According to DFT-HSE06, Y4PtSe2S (space group P2/m) has a computed band gap of 0.00 eV.

At the DFT-r2SCAN level, Hf6MnAl2 (space group P-62m) shows a bandgap calculated with spin–orbit coupling (SOC) of 0.00 eV.

At the DFT-r2SCAN level, FrBa2Nb3O10 (space group P4/mmm) shows a DOS effective mass md* of the conduction band of 0.88 m0, an effective density of states for electrons at T = 300 K of 2.1e+19 cm⁻³, an energy separation between the two lowest conduction bands of 0.54 eV, a hole effective mass of 1.9 m0, a mdh* of 3.6 m0 and a valence band effective density of states Nv at 300 K of 1.7e+20 cm⁻³.

At the DFT-r2SCAN level, In5Ga6 (space group C2/m) shows an absorptive part of the interband relative permittivity at 3 eV of 7.4 and an absorptive part of the interband relative permittivity at 5 eV of 1.7.

According to DFT-r2SCAN, G-phase Zr6Co16Ge7 has a density of states at the Fermi level of 0.40 per eV per atom.

At the DFT-r2SCAN level, Mg5ZrAg6 (space group Immm) shows an absorptive part of the interband relative permittivity at 0.5 eV of 107, an absorptive part of the interband relative permittivity at 0.75 eV of 70, an absorptive part of the interband relative permittivity at 1 eV of 55, an absorptive part of the interband relative permittivity at 1.25 eV of 48, an absorptive part of the interband relative permittivity at 1.5 eV of 30 and an absorptive part of the interband relative permittivity at 2 eV of 17.

According to r2SCAN+U, iron(II) titanate (space group Cc) has an average partial charge on iron by Bader partitioning of 1.49 e, an average partial charge on titanium by Bader partitioning of 2.36 e and an average partial charge on oxygen by Bader partitioning of -1.28 e.

At the DFT-r2SCAN level, Hf6ZnBi2 (space group P-62m) shows an unscreened intraband plasma energy of 2.71 eV, a smallest principal value of unscreened ħω_p of 1.74 eV, a lowest plasmon energy of 17.45 eV, a solar absorptance of an opaque sample of 48 %, a fraction of daylight transmitted by a 10-nm-thick film of 22 % and a bandwidth of hyperbolic dispersion of 0.00 eV.

At the DFT-HSE06 level, Na2BrF8 (space group C2/m) shows a computed band gap of 3.62 eV.

At the DFT-r2SCAN level, Y2ZrRhPt2Zn3 (space group Amm2) shows a heat of formation of -0.88 eV/atom.

At the DFT-r2SCAN level, Sc8C3ON3 (space group R-3m) shows an average volume of scandium atoms by Bader partitioning of 9.7 Å³, an average volume of carbon atoms by Bader partitioning of 16.6 Å³, an average volume of oxygen atoms by Bader partitioning of 12.3 Å³ and an average volume of nitrogen atoms by Bader partitioning of 14.9 Å³.

At the r2SCAN+rVV10 level, NiGaTe (space group R-3m) shows a V/N of 19.2 Å³/atom.